Y4Cu2AuZn in R-3m by r²SCAN => yttrium 4d occupation number per atom 2.3, barycentre of the filled part of the Y 4d band referenced to the Fermi energy -2.05 eV, copper 3d occupation number per atom 9.7, barycentre of the filled part of the Cu 3d band referenced to the Fermi energy -3.06 eV, gold 5d occupation number per atom 9.5, barycentre of the filled part of the Au 5d band referenced to the Fermi energy -5.32 eV
Ba2 O13 Y2 Zn8 in Cm by r²SCAN shifted to the HSE06 gap => long-wavelength refractive index 1.90, optical dielectric constant 3.62, real part of the complex refractive index at 589 nm 1.95, birefringence in the long-wavelength limit 0.018, birefringence at 589 nm 0.023, ν_d 24
N1 Nb1 in P6̄2m by r²SCAN => maximum ρλ over the transport axes 37.7 ×10⁻¹⁶ Ω m²
Gd1 In3 S6 in P2₁/m by r²SCAN => calculated smallest valence-to-conduction band separation at the same k-point 1.69 eV
C₁₇H₂₃Cl₂N₃O₂Zn in P1 by r²SCAN+rVV10 => elastic constant C44 5.4 GPa, elastic constant C55 8.5 GPa, elastic constant C66 7.6 GPa, elastic constant C14 -0.2 GPa, elastic constant C15 -3.6 GPa, elastic constant C16 -3.0 GPa
Ag2 F8 Ge1 K1 in P1̄ by r²SCAN => hole effective mass m_h* at 14° to the [011̄] axis 19 m₀, hole effective mass m_h* at 19° to the [011] axis 29 m₀
As1 P3 in Cm by r²SCAN+rVV10 shifted to the HSE06 gap => index of refraction for 589 nm light polarized perpendicular to the bc-plane 2.99, c-axis refractive index at 589 nm 3.71, index of refraction for b-polarized light (589 nm) 3.72
Ti4CuGaN2 in P-6m2 by r²SCAN => formation enthalpy -1.16 eV per atom
Mg3 Pd1 Y1 in P2₁/m by r²SCAN => color coordinate L* 85, CIELAB red-green coordinate a* -2, CIE b* 4, C* (CIELAB color) 5
Rh1 Sn1 Y1 in Pnma by r²SCAN => yttrium 4d occupation number per atom 2.0, barycentre of the filled part of the Y 4d band referenced to the Fermi energy -2.38 eV, rhodium 4d occupation number per atom 8.5, barycentre of the filled part of the Rh 4d band referenced to the Fermi energy -2.44 eV, tin 5s occupation number per atom 1.3, barycentre of the filled part of the Sn 5s band referenced to the Fermi energy -8.05 eV
Ba2SrIr in Cmcm by r²SCAN+rVV10 => DOS at the Fermi level (SOC included) 0.65 per eV per atom
F5 O7 V4 in P1 by r²SCAN+U => total magnetic moment per atom 0.00 μ_B/atom
Gd1 O6 Pb2 Sb1 in C2/m by r²SCAN => electron band mass 0.39 m₀
Ac2CoFeO6 in P4/mmm by r²SCAN+U => cobalt 3d occupation number per atom 7.1, centroid of the occupied Co 3d PDOS (E_VBM = 0) -2.66 eV, iron 3d occupation number per atom 5.6, centroid of the occupied Fe 3d PDOS (E_VBM = 0) -5.76 eV, actinium 6d occupation number per atom 1.0, centroid of the occupied Ac 6d PDOS (E_VBM = 0) -3.07 eV
Rb4Mg3SnCl12 in Im-3m by r²SCAN + spin-orbit coupling => spin splitting of the valence band 0.00 meV, valence-band spin-splitting constant 0.00 eV Å, spin-splitting energy ΔE (CB) 0.00 meV, conduction-band spin-splitting constant α 0.00 eV Å
Co1 Er6 Te2 in Amm2 by r²SCAN+rVV10 => DOS at E_F 0.85 per eV per atom
Y4In2CN in P-3m1 by r²SCAN => reflectivity at 450 nm 42 %, reflectivity at 550 nm 45 %, reflectivity at 633 nm 50 %, reflectivity at 650 nm 51 %
Np1 O12 Sc6 in R3̄ by r²SCAN+U => total magnetic moment per atom 0.05 μ_B/atom
Al6 Ca4 O16 W1 in I4̄ by r²SCAN => average volume of calcium atoms by Bader partitioning 13.3 Å³, average volume of aluminum atoms by Bader partitioning 3.5 Å³, average volume of tungsten atoms by Bader partitioning 12.5 Å³, average volume of oxygen atoms by Bader partitioning 19.8 Å³
Ga1 Ni1 Y1 in P6̄2m by r²SCAN => yttrium 4d occupation number per atom 2.2, barycentre of the filled part of the Y 4d band referenced to the Fermi energy -2.30 eV, nickel 3d occupation number per atom 8.9, barycentre of the filled part of the Ni 3d band referenced to the Fermi energy -1.85 eV, gallium 4s occupation number per atom 1.2, barycentre of the filled part of the Ga 4s band referenced to the Fermi energy -6.55 eV
Ag1 Al2 Zn3 in Pmc2₁ by r²SCAN => silver 4d occupation number per atom 9.8, barycentre of the filled part of the Ag 4d band referenced to the Fermi energy -5.95 eV, zinc 3d occupation number per atom 10, barycentre of the filled part of the Zn 3d band referenced to the Fermi energy -8.12 eV, aluminum 3p occupation number per atom 2.9, barycentre of the filled part of the Al 3p band referenced to the Fermi energy -4.45 eV
SnGe2Se2S in Cmc21 by r²SCAN+rVV10 => selenium 4p occupation number per atom 4.4, centroid of the occupied Se 4p PDOS (E_VBM = 0) -2.83 eV, sulfur 3p occupation number per atom 4.5, centroid of the occupied S 3p PDOS (E_VBM = 0) -3.21 eV
Al1 Au1 Pd1 Ti1 in F4̄3m by r²SCAN => aluminum 3p occupation number per atom 2.6, barycentre of the filled part of the Al 3p band referenced to the Fermi energy -3.68 eV
spinel Lu₂MgSe₄ by r²SCAN+rVV10 shifted to the HSE06 gap => α at 589 nm (direct transitions only) 0.00 per μm, ideal PCE at 0.5 μm absorber thickness (direct transitions only) 3.3 %